Computed values

crystal, symmetry, theory, remark, ρ_calc [g/cm³]
C9H3FMn2O6, C2/c, r2SCAN+rVV10, -, 2.36
Mo3Te4Se2, P3m1, r2SCAN+rVV10, -, 7.16
Au3Al, C2/m, r²SCAN, -, 15.2
monoclinic GaAsO3, Cm, r²SCAN, elastically unstable, 5.13
SrBiF6, R-3m, r2SCAN+rVV10, -, 5.80
cubic Zn2CuLa, F-43m, r²SCAN, elastically unstable, 7.18
monoclinic CrBiBO5, C2/c, r2SCAN+U, -, 7.07
cubic Mn2VAs, Fm-3m, r²SCAN, -, 6.86
orthorhombic AgCeSi2, Cmcm, r²SCAN, -, 6.40
tetragonal AlGa3In4Ba2, P-4m2, r²SCAN, -, 6.12
tetragonal Ga2CuPd4Ni, P4/mmm, r²SCAN, elastically unstable, 10.5
tetragonal GaZn3Cu4La2, P-4m2, r²SCAN, -, 7.29
hexagonal IrY6Te2, P-62m, r2SCAN+rVV10, -, 6.78
CaAg2PdF6, C2/m, r²SCAN, -, 5.42
cubic TiInAu3Te4, P-43m, r2SCAN+rVV10, elastically unstable, 7.54
Sr4Hf3IrO12, P-1, r²SCAN, -, 7.93
orthorhombic MgAg2F4, Cmmm, r²SCAN, elastically unstable, 5.75
orthorhombic Ag4Te2SeS5, Amm2, r2SCAN+rVV10, -, 5.22
orthorhombic Ta2Fe3S8, Pbam, r²SCAN, -, 5.20
monoclinic C2H2F3KO4S, P2_1/c, r2SCAN+rVV10, -, 2.11
orthorhombic ZnSc3N, Imma, r²SCAN, -, 4.25
monoclinic MnCuP2O7, C2, r2SCAN+U, elastically unstable, 3.95
tetragonal Au3AgBa2Sb4, P-4m2, r2SCAN+rVV10, -, 9.17
orthorhombic AuFe2O, Ima2, r²SCAN, -, 10.1